Simulation summary

r²SCAN ΔSCF on r²SCAN+rVV10 geometries predicts that a C atom (in C12H29HfN3; bonded to 3 H and C; one of 6 alike) of the adsorbed product of the step O-Hf(NEt2)3* + H → O-Hf(NEt2)2(NEtCHMe)* + H2 (earlier: Hf(NEt2)4 binds at O-H and loses NEt2 as HNEt2) on (101) surface of α-cristobalite SiO2 with a single-silanol density of 4.9 nm⁻² (coverage 0.61 × 10¹⁴ cm⁻²) (remark: not checked against measurements; the product may have lower forms) has a core-level C 1s binding-energy shift (relative to C bonded to 3 H and C in gaseous Hf(NEt2)4) of -0.06 eV, an initial-state part of the C 1s shift (relative to C bonded to 3 H and C in gaseous Hf(NEt2)4) of 0.54 eV and a final-state (screening) part of the C 1s shift (relative to C bonded to 3 H and C in gaseous Hf(NEt2)4) of -0.60 eV. DFT-HSE06 gives F on O's site next to interstitial F in InGaZnO4 (P2/m) (Ga and Zn ordered in rows, charge +2, spin 1, on the O site with 2 Ga and 2 Zn at a mean 1.99 Å, about C1 symmetry, nucleus: Zn with 5 O at 1.96 to 2.13 Å, 5.05 Å from the atom with the most spin) (remark: the defect's images may have set the spin's place) a CQ(⁶⁷Zn) of -12.1 MHz, an asymmetry of the EFG tensor of 0.18, an atomic spin population (Voronoi partitioning) of 0.000 electrons, an atomic s spin population ρs (PAW sphere) of -0.007 electrons, a p-projected spin magnetization within the atom's PAW sphere of -0.007 electrons and a d-projected spin magnetization within the atom's PAW sphere of 0.013 electrons.